Calculated properties

1. a-InGaZnO4 at a low density of 5.53 g/cm³, Zn atom (bonded to 4 O; 2.52 Å from the defect) at interstitial H (charge +1; as a hydroxyl; nearest metals Zn at 2.5 Å, In at 2.6 Å, In at 2.6 Å, In at 2.7 Å and Ga at 2.9 Å): DFT-r2SCAN (remark: such values missed their lab check; a learned potential made the glass) QCC C_Q for Zn-67 -9.2 MHz, η (EFG) 0.57